Computed values

Cu, (Vac_{Cu}–Ti_{Cu}) defect complex, ground-state configuration along the migration path; RPBE (remark: a rival form or path lies close; the same calculation in PBEsol missed its lab check); lowest principal value of the elastic dipole (positive if it expands the crystal) -1.6 eV; middle principal value of the elastic dipole (positive if it expands the crystal) 0.6 eV; highest principal value of the elastic dipole (positive if it expands the crystal) 1.6 eV
WC-type TaN, point defect Co_{Ta}; GGA-PBEsol (remark: not checked against measurements); lowest principal value of the elastic dipole (positive if it expands the crystal) -9.4 eV; middle principal value of the elastic dipole (positive if it expands the crystal) -5.3 eV; highest principal value of the elastic dipole (positive if it expands the crystal) -5.3 eV
monoclinic HfO2 (space group P21/c), Mg on Hf's site next to interstitial H, in its lowest form at each charge; DD-r2SCAN (remark: not checked against measurements); lowest principal value of the elastic dipole (positive if it expands the crystal) (charge -1, Fermi level at the valence band top) -3.4 eV; middle principal value of the elastic dipole (positive if it expands the crystal) (charge -1, Fermi level at the valence band top) 0.0 eV; highest principal value of the elastic dipole (positive if it expands the crystal) (charge -1, Fermi level at the valence band top) 6.0 eV
β-Si3N4 (space group P6_3/m), point defect Ir_{Si}, lowest-energy configuration for each charge state; HSE (remark: the spin is unsure; the supercell may bias an open shell's anisotropy; not checked against measurements); lowest principal value of the elastic dipole (positive if it expands the crystal) (charge -1, Fermi level at the valence band top) 0.8 eV; middle principal value of the elastic dipole (positive if it expands the crystal) (charge -1, Fermi level at the valence band top) 18.5 eV; highest principal value of the elastic dipole (positive if it expands the crystal) (charge -1, Fermi level at the valence band top) 21.8 eV
Ge, (H_{i}–N_{Ge}) defect complex, lowest-energy configuration for each charge state; HSE; lowest principal value of the elastic dipole (positive if it expands the crystal) (charge 0) -11.4 eV; middle principal value of the elastic dipole (positive if it expands the crystal) (charge 0) -11.4 eV; highest principal value of the elastic dipole (positive if it expands the crystal) (charge 0) 7.5 eV
zinc-blende SiC, (Vac_{C}–Vac_{C}) defect complex, lowest-energy configuration for each charge state; HSE (remark: not checked against measurements); lowest principal value of the elastic dipole (positive if it expands the crystal) (charge 0) -26.8 eV; middle principal value of the elastic dipole (positive if it expands the crystal) (charge 0) 3.4 eV; highest principal value of the elastic dipole (positive if it expands the crystal) (charge 0) 12.6 eV
sinoite (Si2N2O), point defect Ni_{Si}, lowest-energy configuration for each charge state; r²SCAN (remark: the spin is unsure; the supercell may bias an open shell's anisotropy; not checked against measurements); lowest principal value of the elastic dipole (positive if it expands the crystal) (charge 0) 3.2 eV; middle principal value of the elastic dipole (positive if it expands the crystal) (charge 0) 5.7 eV; highest principal value of the elastic dipole (positive if it expands the crystal) (charge 0) 7.7 eV
rhombohedral perovskite LaAlO3, (H_{i}–F_{O}) defect complex, lowest-energy configuration for each charge state; DD-r2SCAN (remark: rough, as the host's stress is far from linear; the pair may not be bound; not checked against measurements); lowest principal value of the elastic dipole (positive if it expands the crystal) (charge +2, Fermi level at the valence band top) 2.4 eV; middle principal value of the elastic dipole (positive if it expands the crystal) (charge +2, Fermi level at the valence band top) 3.8 eV; highest principal value of the elastic dipole (positive if it expands the crystal) (charge +2, Fermi level at the valence band top) 13.4 eV
c-BN, point defect B_{i}, lowest-energy configuration for each charge state; r²SCAN (remark: not checked against measurements); lowest principal value of the elastic dipole (positive if it expands the crystal) (charge +1, Fermi level at the valence band top) 19.0 eV; middle principal value of the elastic dipole (positive if it expands the crystal) (charge +1, Fermi level at the valence band top) 19.0 eV; highest principal value of the elastic dipole (positive if it expands the crystal) (charge +1, Fermi level at the valence band top) 44.7 eV
ZnO (zinc oxide), (Vac_{Zn}–Na_{Zn}) defect complex, ground-state configuration along the migration path; GGA-PBEsol (remark: the pair may not be bound; a rival form or path lies close; not checked against measurements); lowest principal value of the elastic dipole (positive if it expands the crystal) (charge -3, Fermi level at the valence band top) 5.5 eV; middle principal value of the elastic dipole (positive if it expands the crystal) (charge -3, Fermi level at the valence band top) 5.6 eV; highest principal value of the elastic dipole (positive if it expands the crystal) (charge -3, Fermi level at the valence band top) 5.9 eV
Si, (Vac_{Si}–Sn_{Si}) defect complex, lowest-energy configuration for each charge state; HSE; lowest principal value of the elastic dipole (positive if it expands the crystal) (charge -1, Fermi level at the valence band top) -20.4 eV; middle principal value of the elastic dipole (positive if it expands the crystal) (charge -1, Fermi level at the valence band top) -2.9 eV; highest principal value of the elastic dipole (positive if it expands the crystal) (charge -1, Fermi level at the valence band top) 2.2 eV
AlN (aluminum nitride), (H_{i}–Vac_{Al}) defect complex, lowest-energy configuration for each charge state; HSE (remark: the spin is unsure; not checked against measurements); lowest principal value of the elastic dipole (positive if it expands the crystal) (charge 0) 4.4 eV; middle principal value of the elastic dipole (positive if it expands the crystal) (charge 0) 4.5 eV; highest principal value of the elastic dipole (positive if it expands the crystal) (charge 0) 6.3 eV
alpha-quartz SiO2 (space group P3221), F on O's site next to F on O's site, in its lowest form at each charge; DD-r2SCAN (remark: the pair may not be bound; not checked against measurements); lowest principal value of the elastic dipole (positive if it expands the crystal) (charge +2, Fermi level at the valence band top) -8.0 eV; middle principal value of the elastic dipole (positive if it expands the crystal) (charge +2, Fermi level at the valence band top) -3.4 eV; highest principal value of the elastic dipole (positive if it expands the crystal) (charge +2, Fermi level at the valence band top) 2.1 eV
Ru, point defect Ag_{Ru}; GGA-PBEsol (remark: this method missed its lab check); lowest principal value of the elastic dipole (positive if it expands the crystal) 5.2 eV; middle principal value of the elastic dipole (positive if it expands the crystal) 5.2 eV; highest principal value of the elastic dipole (positive if it expands the crystal) 7.6 eV
α-Al2O3, point defect Y_{Al}, lowest-energy configuration for each charge state; HSEsol (remark: not checked against measurements); lowest principal value of the elastic dipole (positive if it expands the crystal) (charge 0) 13.7 eV; middle principal value of the elastic dipole (positive if it expands the crystal) (charge 0) 24.9 eV; highest principal value of the elastic dipole (positive if it expands the crystal) (charge 0) 24.9 eV
C-type Y2O3, (Vac_{O}–Vac_{O}) defect complex, lowest-energy configuration for each charge state; r²SCAN (remark: the supercell may bias an open shell's anisotropy; not checked against measurements); lowest principal value of the elastic dipole (positive if it expands the crystal) (charge -1, Fermi level at the valence band top) 2.6 eV; middle principal value of the elastic dipole (positive if it expands the crystal) (charge -1, Fermi level at the valence band top) 4.5 eV; highest principal value of the elastic dipole (positive if it expands the crystal) (charge -1, Fermi level at the valence band top) 4.8 eV
wurtzite GaN (space group P63mc), Ge on Ga's site next to a vacancy of N, in its lowest form at each charge; HSE (remark: not checked against measurements); lowest principal value of the elastic dipole (positive if it expands the crystal) (charge 0) -8.8 eV; middle principal value of the elastic dipole (positive if it expands the crystal) (charge 0) -8.8 eV; highest principal value of the elastic dipole (positive if it expands the crystal) (charge 0) 14.2 eV
AlAs (aluminum arsenide), point defect N_{i}, ground-state configuration along the migration path; HSE (remark: not checked against measurements); lowest principal value of the elastic dipole (positive if it expands the crystal) (charge -1, Fermi level at the valence band top) 0.8 eV; middle principal value of the elastic dipole (positive if it expands the crystal) (charge -1, Fermi level at the valence band top) 3.8 eV; highest principal value of the elastic dipole (positive if it expands the crystal) (charge -1, Fermi level at the valence band top) 8.4 eV
HfZrO4 (hafnium zirconium oxide) (space group Pc), point defect Co_{i}, ordered alloy, lowest-energy configuration along the migration path; GGA-PBEsol (remark: a rival form or path lies close; the supercell may bias an open shell's anisotropy; not checked against measurements); lowest principal value of the elastic dipole (positive if it expands the crystal) (charge 0) 9.1 eV; middle principal value of the elastic dipole (positive if it expands the crystal) (charge 0) 10.8 eV; highest principal value of the elastic dipole (positive if it expands the crystal) (charge 0) 13.3 eV
bixbyite In2O3, point defect Al_{In}, lowest-energy configuration for each charge state; HSE (remark: the supercell may bias an open shell's anisotropy; not checked against measurements); lowest principal value of the elastic dipole (positive if it expands the crystal) (charge +1, Fermi level at the valence band top) -13.4 eV; middle principal value of the elastic dipole (positive if it expands the crystal) (charge +1, Fermi level at the valence band top) -9.3 eV; highest principal value of the elastic dipole (positive if it expands the crystal) (charge +1, Fermi level at the valence band top) -9.3 eV
β-Ga2O3 (space group C2/m), point defect Br_{i}, ground-state configuration along the migration path; r²SCAN (remark: not checked against measurements); lowest principal value of the elastic dipole (positive if it expands the crystal) (charge +1, Fermi level at the valence band top) 19.3 eV; middle principal value of the elastic dipole (positive if it expands the crystal) (charge +1, Fermi level at the valence band top) 21.5 eV; highest principal value of the elastic dipole (positive if it expands the crystal) (charge +1, Fermi level at the valence band top) 41.5 eV
diamond (C), point defect Al_{i}, ground-state configuration along the migration path; HSE (remark: the same calculation in r2SCAN missed its lab check); lowest principal value of the elastic dipole (positive if it expands the crystal) (charge +1, Fermi level at the valence band top) 22.5 eV; middle principal value of the elastic dipole (positive if it expands the crystal) (charge +1, Fermi level at the valence band top) 27.5 eV; highest principal value of the elastic dipole (positive if it expands the crystal) (charge +1, Fermi level at the valence band top) 81.8 eV
InP (indium phosphide), (Vac_{P}–Vac_{In}) defect complex, lowest-energy configuration for each charge state; r²SCAN; lowest principal value of the elastic dipole (positive if it expands the crystal) (charge +1, Fermi level at the valence band top) -0.8 eV; middle principal value of the elastic dipole (positive if it expands the crystal) (charge +1, Fermi level at the valence band top) 1.3 eV; highest principal value of the elastic dipole (positive if it expands the crystal) (charge +1, Fermi level at the valence band top) 3.5 eV
CuAu-I ordered InGaAs2, (H_{i}–Vac_{Ga}) defect complex, chemically ordered alloy, most stable configuration at every charge state; DD-r2SCAN (remark: not checked against measurements); lowest principal value of the elastic dipole (positive if it expands the crystal) (charge -2, Fermi level at the valence band top) -3.7 eV; middle principal value of the elastic dipole (positive if it expands the crystal) (charge -2, Fermi level at the valence band top) -3.1 eV; highest principal value of the elastic dipole (positive if it expands the crystal) (charge -2, Fermi level at the valence band top) -0.2 eV